Calculated properties

DFT-PBEsol gives a sheet of SnSeS (remark: doubtful) a valence band maximum below the vacuum level of 6.33 eV.

PBE+D3(BJ) predicts that the monoclinic rubidium germanium chloride (100) surface in P2_1/m (16.4 Å film) has a valence band maximum below the vacuum level of 5.68 eV.

DFT (LDA) gives a (100) film of Ga2O3 (about 12 Å thick, with Al for the outermost Ga) a valence band maximum below the vacuum level of 7.09 eV.

DFT (LDA) predicts that a (100) slab of stishovite (silica) (12.7 Å film) has a valence band maximum below the vacuum level of 9.02 eV. Measurements on SiO2 (amorphous) find an ionisation energy of 9.4 eV.

DFT-PBE predicts that the rutile tin dioxide (001) surface in P4_2/mnm (8.1 Å film) has a valence band maximum below the vacuum level of 6.44 eV. In experiments on SnO2 (P42/mnm), the ionisation energy is 8.6 eV.

DFT (LDA) gives the wurtzite magnesium oxide (10-10) surface (11.4 Å film) a valence band maximum below the vacuum level of 5.75 eV. Experimentally, MgO (Fm-3m) has an ionisation energy of 9.1 eV (UPS).

LAK gives the rhombohedral MgCdTe2 (11-20) surface in R3m (4.6 Å film) a valence band maximum below the vacuum level of 5.87 eV.

DFT (LDA) gives a sheet of tetragonal PbSnO2 in P4mm (1 layer) (remark: doubtful) a valence band maximum below the vacuum level of 5.86 eV.